Computed values

orthorhombic PbGe3Si (Imm2, orthorhombic) (+3% uniaxial strain along [010], other dimensions held) was studied in r2SCAN+SOC, where its DOS within ~0.2 eV of EF equals 0.080 states/eV per atom.
tetragonal BaMgZnGa2 (I-4m2, tetragonal) (-1% uniaxial strain along [110]) was studied in LDA, where its DOS within ~0.2 eV of EF equals 0.467 states/eV per atom.
Mo2RhCo (Pmmm) (+3.6% uniaxial strain along [001]) was studied in HSE06, where its DOS within ~0.2 eV of EF equals 0.398 states/eV per atom, its average Fermi velocity equals 6.646 10⁵ m/s, its strain energy per atom equals 24.01 meV atom⁻¹ and its applied uniaxial stress (σ > 0 for tension) equals 15.39 GPa.
B2 VRu (Pm-3m) (-3% biaxial strain in the (111) plane, other dimensions held) was studied in PBEsol, where its DOS within ~0.2 eV of EF equals 1.426 states/eV per atom, its average Fermi velocity equals 3.365 10⁵ m/s, its strain energy per atom equals 49.71 meV atom⁻¹ and its average in-plane normal stress (+ tensile, − compressive) equals -22.04 GPa.
AgNi7 (P4/mmm) (on the lattice of AgCu7) was studied in vdW-DF-cx, where its DOS within ~0.2 eV of EF equals 1.672 states/eV per atom, its electron spin polarization in an energy window around EF equals -76.78 % and its largest single-site spin moment (m_max) equals 0.639 μB.
cubic RuLiZn2 (Fm-3m, cubic) was studied in WC, where its DOS within ~0.2 eV of EF equals 0.457 states/eV per atom.
PtCoNi2Si2 (P4mm) (on the lattice of PtPdNi2Si2) was studied in MVS, where its DOS within ~0.2 eV of EF equals 0.456 states/eV per atom, its electron spin polarization in an energy window around EF equals -63.94 % and its largest single-site spin moment (m_max) equals 1.288 μB.
Within OFR2, orthorhombic Mn2FeCo (Pmm2, orthorhombic) (at 4 GPa) is found to have a DOS within ~0.2 eV of EF of 1.092 states/eV per atom and an average Fermi velocity of 2.847 10⁵ m/s.
Within PBEsol, hexagonal TiPdAl (P6_3/mmc, hexagonal) (-1% biaxial strain in the (0001) plane) is found to have a DOS within ~0.2 eV of EF of 0.743 states/eV per atom, a strain energy per atom of 2.952 meV atom⁻¹ and an average in-plane normal stress (+ tensile, − compressive) of -2.984 GPa.
Within r²SCAN, Ta2Ti2GeSi (P4mm) (on the lattice of Ta2V2GeSi) is found to have a DOS within ~0.2 eV of EF of 0.518 states/eV per atom, a direction-averaged ωp of 4.264 eV, an in-plane Drude plasma frequency of 4.779 eV, a ħω_p,c of 2.979 eV, an orientation-averaged ρλ product of 13.05 10⁻¹⁶ Ω m² and a (ρλ)_ab of 10.37 10⁻¹⁶ Ω m².
tetragonal YRu2P2 (I4/mmm, tetragonal) (on the lattice of ScRu2P2) was studied in LDA, where its DOS within ~0.2 eV of EF equals 0.362 states/eV per atom.
HfSnSe2Te2 (P-3m1) (-3.6% uniaxial strain along [0001], other dimensions held) was studied in HSE12s, where its DOS within ~0.2 eV of EF equals 0.116 states/eV per atom.
Within PBEsol, rhombohedral AlZrCN (R3m, rhombohedral) is found to have a DOS within ~0.2 eV of EF of 0.057 states/eV per atom, a Hill shear modulus of 102.3 GPa, an isotropic Young's modulus in the Voigt–Reuss–Hill (VRH) scheme of 266.5 GPa, a C11 of 451.9 GPa, a C12 of 133.8 GPa and a C13 of 101.0 GPa.
hcp Al (-0.8% uniaxial strain along [0001]) was studied in HSE06 (remark: doubtful: the k-mesh, or the interpolation on it, may be too coarse), where its DOS within ~0.2 eV of EF equals 0.368 states/eV per atom.
Within PBEsol, cubic HfCo2Ga (Fm-3m, cubic) (-3% uniaxial strain along [111]) is found to have a DOS within ~0.2 eV of EF of 0.453 states/eV per atom, an average Fermi velocity of 3.326 10⁵ m/s, an electron spin polarization in an energy window around EF of 53.95 %, a largest single-site spin moment (m_max) of 0.556 μB, a strain energy per atom of 10.68 meV atom⁻¹ and an applied uniaxial stress (σ > 0 for tension) of -9.017 GPa.
Within vdW-DF3-opt2, delta-WN (P-6m2, hexagonal) (+2% biaxial strain in the (10-10) plane) is found to have a DOS within ~0.2 eV of EF of 0.545 states/eV per atom, an average Fermi velocity of 6.792 10⁵ m/s, a strain energy per atom of 18.67 meV atom⁻¹ and an average in-plane normal stress (+ tensile, − compressive) of 14.73 GPa.
Within TPSS, orthorhombic TiRuIrPt (Pmmm, orthorhombic) is found to have a DOS within ~0.2 eV of EF of 0.775 states/eV per atom and an average Fermi velocity of 4.369 10⁵ m/s.
tetragonal Sr2Cu2CdO2S2 (I4/mmm, tetragonal) (on the lattice of Sr2Cu2ZnO2S2) was studied in r²SCAN, where its DOS within ~0.2 eV of EF equals 0.025 states/eV per atom.
Within HSE06, orthorhombic HfMoCN (Pmn2_1, orthorhombic) is found to have a DOS within ~0.2 eV of EF of 0.428 states/eV per atom.
Within r²SCAN, tetragonal SrAgCuSi2 (I-4m2, tetragonal) is found to have a DOS within ~0.2 eV of EF of 0.302 states/eV per atom, a direction-averaged ωp of 5.534 eV, an in-plane Drude plasma frequency of 5.186 eV, a ħω_p,c of 6.171 eV, an orientation-averaged ρλ product of 13.76 10⁻¹⁶ Ω m² and a (ρλ)_ab of 15.69 10⁻¹⁶ Ω m².
Within HSE06, tetragonal CaMnRhP2 (I-4m2, tetragonal) is found to have a DOS within ~0.2 eV of EF of 0.259 states/eV per atom, a Hill shear modulus of 90.92 GPa, an isotropic Young's modulus in the Voigt–Reuss–Hill (VRH) scheme of 213.6 GPa, a C11 of 304.0 GPa, a C12 of 83.87 GPa and a C13 of 52.31 GPa.
hexagonal Au3Pd2In (P-6m2, hexagonal) was studied in PBEsol, where its DOS within ~0.2 eV of EF equals 0.397 states/eV per atom.
FeCoNi2 (P4/mmm) was studied in HISS (remark: doubtful: it relaxed to a cell whose proportions differ from the given one's by over 8%), where its DOS within ~0.2 eV of EF equals 0.338 states/eV per atom, its electron spin polarization in an energy window around EF equals -51.95 % and its largest single-site spin moment (m_max) equals 3.444 μB.
tetragonal Hf2PdSb3 (P-4m2, tetragonal) was studied in mBEEF, where its DOS within ~0.2 eV of EF equals 0.505 states/eV per atom.